Computed values

* MgHf2In3 [P4/mmm], (110) surface, 6.6 Å film: vdW-DF3-opt1 (remark: doubtful) density of states within about 0.2 eV of the Fermi energy 0.789 states/eV per atom
* MnFe2 (001) [Fmmm], slab thickness = 11.9 Å: DFT (PBEsol) density of states within about 0.2 eV of the Fermi energy 1.250 states/eV per atom, spin polarization around the Fermi energy 32.88 %, maximum local spin moment 2.204 μB
* YIn6 (101) [P4/nbm], slab thickness = 7.7 Å: DFT-LDA density of states within about 0.2 eV of the Fermi energy 0.542 states/eV per atom
* PdAu2 (10-11) [R-3m], slab thickness = 13.5 Å: DFT (PBEsol) (remark: doubtful) density of states within about 0.2 eV of the Fermi energy 0.495 states/eV per atom